- In3Ga2AlAs6 (space group P-4m2, no. 115), +1.2% uniaxial strain along [100]: GGA-PBEsol strain energy per atom 0.959 meV/atom, uniaxial stress (tension positive) 1.017 GPa
- NaLaI4 (space group Pmc21, no. 26): vdW-DF-cx (remark: doubtful: it includes the strain energy of another functional's geometry) formation energy from the elements -1.8 eV atom⁻¹